Crystal, Symmetry, Case, Functional, Remark, Result
Mn2CoNi, P2/m, -, WC, not the ground state, electronic density of states near the Fermi level (within about 0.2 eV) 1.539 states/eV per atom; mean carrier speed at the Fermi energy 2.039 10⁵ m/s; near-EF spin polarization 8.45 %; max. atomic spin moment ms 1.976 Bohr magnetons
MoReS3Se, P3m1, -, rSCAN, -, electronic density of states near the Fermi level (within about 0.2 eV) 0.377 states/eV per atom; near-EF spin polarization 55.47 %; max. atomic spin moment ms 0.671 Bohr magnetons
PtPdSi, I-4m2, -, PBEsol, -, electronic density of states near the Fermi level (within about 0.2 eV) 0.429 states/eV per atom; mean carrier speed at the Fermi energy 6.776 10⁵ m/s
Cu2ZnSnO4, P-3m1, -1% (0001) biaxial strain, PBEsol, -, "electronic density of states near the Fermi level (within about 0.2 eV) 0.566 states/eV per atom; E_strained − E_unstrained 1.498 meV per atom; average in-plane normal stress (+ tensile, − compressive) -1.432 GPa"
MoReS4, -, "2D form, +1% uniaxial strain along the shortest lattice vector", PBEsol, -, electronic density of states near the Fermi level (within about 0.2 eV) 0.528 states/eV per atom; E_strained − E_unstrained 0.955 meV per atom; 2D uniaxial stress σ (positive in tension) 0.958 N/m
NiAl5, C2/m, +4.5% (001) biaxial strain, rSCAN, -, electronic density of states near the Fermi level (within about 0.2 eV) 0.403 states/eV per atom
Hg2AsCl, R3m, -, r²SCAN+rVV10, -, electronic density of states near the Fermi level (within about 0.2 eV) 0.149 states/eV per atom
ZrTe2 (zirconium(IV) telluride), P-3m1, -, LDA, -, electronic density of states near the Fermi level (within about 0.2 eV) 0.335 states/eV per atom; mean carrier speed at the Fermi energy 5.579 10⁵ m/s